First-principles data

compound & space group & system & method & result & measured \\
\hline
HfZrS$_2$Se$_2$ & - & 2D form & DFT (PBEsol) & a 3.663 Å; b-axis length 6.348 Å; avg. NN distance r$_{NN}$ 2.580 Å; thickness between the outermost atoms 3.239 Å; mean separation ⟨d⟩ between selenium and its 3 closest neighbors 2.664 Å & - \\
rutile SnO2 & P42/mnm & - & r2SCAN meta-GGA & a 4.760 Å; cell parameter along the c axis 3.201 Å & a = 4.738, c = 3.188 Å (rutile, 299 K, X-ray diffraction) \\
Sn3Ge3N8 & Imm2 & Ga substituting for Ge (4-fold site), 1 in 6 & DFT (PBEsol) & a 6.123 Å; b-axis length 6.163 Å; cell parameter along the c axis 8.662 Å; average distance from the impurity site to the 4 nearest atoms 2.017 Å; relative change in mean atomic volume 0.544 % & - \\
trigonal Te & #152 & substitutional Sb dopant ($\mathrm{Sb_{Te}}$), 1 in 27 & PBE+D3(BJ) & a 4.337 Å; cell parameter along the c axis 5.877 Å; average distance from the impurity site to the 2 nearest atoms 2.926 Å; relative change in mean atomic volume -0.490 % & - \\
GeSSe & C2 & - & DFT (PBEsol) & a 10.88 Å; b-axis length 5.774 Å; cell parameter along the c axis 5.576 Å & - \\
TiCoSb & R3m & Fe substituting for Co, under -2% of biaxial strain in the (111) plane (on the ordered crystal's own axes), 25% Fe & DFT (PBEsol) & a 4.031 Å; cell parameter along the c axis 10.34 Å; average distance from the impurity site to the 8 nearest atoms 2.503 Å; relative change in mean atomic volume 0.749 % & - \\
TaMoS$_3$Se & #156 & Nb dopant on a Mo site ($\mathrm{Nb_{Mo}}$), 1 in 4 & PBE+D3(BJ) & a 3.281 Å; cell parameter along the c axis 12.12 Å; average distance from the impurity site to the 6 nearest atoms 2.458 Å; relative change in mean atomic volume 0.899 % & - \\
monoclinic KO$_3$Cl & - & Se dopant on a Cl site ($\mathrm{Se_{Cl}}$), 1 in 8 & r2SCAN meta-GGA & a 4.651 Å; b-axis length 5.616 Å; cell parameter along the c axis 6.915 Å; average distance from the impurity site to the 3 nearest atoms 1.656 Å; relative change in mean atomic volume 1.108 % & - \\
PbSnBr$_6$ & #146 & - & PBE+D3(BJ) & a 7.204 Å; cell parameter along the c axis 18.17 Å; ρ 4.912 g/cm^3; avg. NN distance r$_{NN}$ 2.694 Å; mean layer spacing 6.056 Å & - \\
HfWC & #156 & - & r2SCAN meta-GGA & a 3.110 Å; cell parameter along the c axis 5.006 Å & - \\
zincblende MgO & - & - & DFT (PBEsol) & a 4.575 Å; ρ 2.796 g/cm^3; avg. NN distance r$_{NN}$ 1.981 Å; mean separation ⟨d⟩ between magnesium and its 4 closest neighbors 1.981 Å & MgO (Fm-3m): density = 3.5 g/cm³ (theoretical density) \\
CaSnPb$_2$ & #123 & Sr dopant on a Ca site ($\mathrm{Sr_{Ca}}$), 25% Sr & r2SCAN meta-GGA & a 4.891 Å; cell parameter along the c axis 4.885 Å; average distance from the impurity site to the 12 nearest atoms 3.502 Å; relative change in mean atomic volume 1.310 % & - \\